Calculated properties

We ran r²SCAN on LaHfAgN (Cmcm, No. 63) (remark: doubtful: two programs disagree under PBEsol) and found that its b-axis length is 19.78 Å and its mean Hf-site bond distance (CN = 4) is 2.237 Å.